First-principles data

VPtAl (space group P63/mmc) by LDA (remark: doubtful: it includes the strain energy of another functional's geometry) -> formation energy -0.55 eV per atom
tetragonal CsNa2AgO2 (space group I4/mmm) by GGA-PBEsol -> elastic constant C33 63.91 GPa, elastic constant C44 2.54 GPa, Poisson's ratio (Hill average) 0.382